Computed values

According to transition-state theory on HSE06-D3(BJ)//r2SCAN+rVV10 with a ωB97M-V cluster correction, the etch step (*Si)SiBr3 → *SiBr + SiBr2(g) (SiBr2 leaving; once the site has reacted with 2 HBr) on silicon (100)-(2×1) with a single bromine on each dimer atom (1.18 nm² slab cell) (remark: r2SCAN+rVV10 missed its lab check on barriers; includes the strain of a crowded layer) has a log10 k for crossing the barrier at 25 °C (k in s⁻¹) of -9.6, a log10 k for crossing the barrier at 250 °C (k in s⁻¹) of 0.3 and a log10 k for crossing the barrier at 600 °C (k in s⁻¹) of 5.6. At the transition-state theory on r2SCAN+rVV10 level, the reaction NH2* + aniline → NHPh* + NH3 (surface group's replacement) on NH<sub>2</sub>-terminated α-cristobalite SiO<sub>2</sub>(101) (4.9 groups per nm²) (A<sub>cell</sub> = 1.63 nm²) (remark: not checked against measurements; the surface is metastable, as it has a lower form) shows a log10 k for the surface reaction of the adsorbed reactant (k in s⁻¹, 100 °C) of -7.4, a log10 k for the surface reaction of the adsorbed reactant (k in s⁻¹, 200 °C) of -3.3, a log10 k for the surface reaction of the adsorbed reactant (k in s⁻¹, 300 °C) of -0.6 and a log10 k for the surface reaction of the adsorbed reactant (k in s⁻¹, 400 °C) of 1.3. At the transition-state theory on ωB97M-V//r2SCAN+rVV10 level, the reaction SiH2Cl2(g) → SiHCl2* + H* (dissociative adsorption; SiHCl2 goes to the Ge atom and H to the Si atom) at the two atoms of one dimer (bare Si and bare Ge) on otherwise H-covered Si(001)-2×1 (2.36 nm² cell) (remark: r2SCAN+rVV10 missed its lab check on barriers) shows a log10 k (s⁻¹) for barrier crossing from the adsorbed state, 800 °C of 10.8 and a log10 k (s⁻¹) for barrier crossing from the adsorbed state, 1000 °C of 11.0.